DFT results

r²SCAN+rVV10, from the optical spectrum predicts that SrZrP2 [#166] has a Drude plasma energy ħω_p of 1.87 eV.
PBEsol, from the optical spectrum predicts that LiWO3 [#161] (wavelength: 633, thickness: 200) has a Drude plasma energy ħω_p of 4.80 eV.
r²SCAN, from the optical spectrum gives PdSbSe [#198] a Drude plasma energy ħω_p of 2.91 eV.
r²SCAN, from the optical spectrum gives YAcSe2 [#160] a Drude plasma energy ħω_p of 2.35 eV.
PBEsol, from the optical spectrum gives MgZnGa [#44] (wavelength: 300, thickness: 10) a Drude plasma energy ħω_p of 9.20 eV.
r²SCAN, from the optical spectrum gives PdTl2 [Fm-3m] a Drude plasma energy ħω_p of 7.04 eV.
r²SCAN, from the optical spectrum predicts that Hg3IrF6 [#162] has a Drude plasma energy ħω_p of 3.87 eV.
r²SCAN, from the optical spectrum predicts that Heusler YAu2In has a Drude plasma energy ħω_p of 6.39 eV.
r²SCAN, from the optical spectrum predicts that LiMoO3 [#44] has a Drude plasma energy ħω_p of 4.86 eV.
r²SCAN, from the optical spectrum gives PbTh2N2 [#139] (wavelength: 633, thickness: 10) a Drude plasma energy ħω_p of 4.16 eV.
r²SCAN+rVV10, from the optical spectrum predicts that BaNi2P2 [#139] has a Drude plasma energy ħω_p of 5.02 eV.
r²SCAN, from the optical spectrum gives CaMg [#221] (wavelength: 633, thickness: 10) a Drude plasma energy ħω_p of 6.01 eV.
PBEsol, from the optical spectrum gives YPt2Al2 [#139] (wavelength: 633, thickness: 10) a Drude plasma energy ħω_p of 6.11 eV.
r²SCAN, from the optical spectrum gives RbNi3Se4 [#191] a Drude plasma energy ħω_p of 1.35 eV.
r²SCAN, from the optical spectrum gives Sr4Mg3Hg [Im-3m] a Drude plasma energy ħω_p of 4.25 eV.
r²SCAN+rVV10, from the optical spectrum predicts that β-Sn-type indium antimonide has a Drude plasma energy ħω_p of 8.12 eV.
r²SCAN, from the optical spectrum predicts that AgS2 [#205] has a Drude plasma energy ħω_p of 4.48 eV.
r²SCAN, from the optical spectrum predicts that Sc2PdPt [#38] has a Drude plasma energy ħω_p of 4.61 eV.
r²SCAN, from the optical spectrum gives Na3MgPd2Cd4 [#127] a Drude plasma energy ħω_p of 4.34 eV.
r²SCAN+rVV10, from the optical spectrum predicts that BaZnBi2 [#139] has a Drude plasma energy ħω_p of 3.69 eV.
r²SCAN+D4, from the optical spectrum predicts that LiI3 [P-62c] has a Drude plasma energy ħω_p of 4.99 eV.
r²SCAN, from the optical spectrum gives Fe2AlSi [Fm-3m] a Drude plasma energy ħω_p of 5.32 eV.
r²SCAN+rVV10, from the optical spectrum predicts that Nb6PdAu [Pm-3] has a Drude plasma energy ħω_p of 3.37 eV.
PBEsol, from the optical spectrum gives Sc2AlSi3 [#38] (wavelength: 633, thickness: 10) a Drude plasma energy ħω_p of 4.75 eV.